Within r2SCAN meta-GGA, an O atom (bonded to 3 Ga; 3.29 Å from the defect) at an O vacancy holding one H (charge -1; as H on metal; the missing O was bonded to 2 In and 1 Zn; nearest metals Zn at 1.4 Å, Ga at 1.5 Å, In at 2.4 Å, Zn at 2.9 Å and Zn at 3.5 Å) in a-InGaZnO4 model prepared by cooling at 3 K/ps (remark: not checked against measurements; a learned potential made the glass; metals trap two of the electrons, and in HSE06 such forms are almost never as stable as charge +1; without the cell's charged background, about 0.2 eV higher per unit of positive charge; with the core hole its sign may differ) is found to have an initial-state oxygen 1s core-electron binding energy minus its mean value in the film without defects of 0.52 eV and an initial-state O 1s core-level binding energy shift relative to the same atom in the defect-free structure of 0.18 eV.